First-principles data

| formula | case | method | quadrupole coupling eQVzz/h of ⁷⁵As [MHz] | net spin on the atom (in its Voronoi cell) [electrons] |
|---|---|---|---|---|
| cubic GaAs | interstitial titanium (Ti_i), charge +2, spin 1, about C3v symmetry, nucleus: As with 4 Ga at 2.48 to 2.52 Å and 1 Ti at 2.87 Å, 2.87 Å from the atom with the most spin, mean of 3 alike | DD-PBE0 on HSE06 geometries | -25.9 | 0.062 |